Computed values

Formula & Space group & Functional & Remark & Result \\
\hline
Ni2HfGe2 & I4/mmm & HSE12s+SOC & - & density of states within about 0.2 eV of the Fermi level 0.336 states/eV per atom \\
Sc₄N₂O₃ & C2/m, No. 12 & DFT (r2SCAN) & - & volume 12.4 Å³ per atom \\
Al₂Ni₅ & R3̄m, No. 166 & DFT (PBEsol) & - & density 7.414 g/cm³; mean distance to the nearest neighbour 2.387 Å; lattice constant a 3.946 Å; lattice constant c 17.31 Å; mean distance from the Ni site to its first shell of neighbours 2.550 Å \\
ordered In₀.₅Ga₀.₅Sb & C222, No. 21 & MS2 & doubtful: it includes the strain energy of another functional's geometry & formation energy -0.01 eV per atom \\